First-principles data

molecule of O2 occupying an interstice of a low-density amorphous InGaZnO4 network (mass density 5.53 g/cm³), site: beside a void, form at q = 0: triplet O2, metal bonds: none on either O | HISS (remark: a learned potential made the glass; not checked against measurements, and a related check on crystals missed; one site in one model; includes a lasting rearrangement of the glass) | effective correlation energy U: 0.57 eV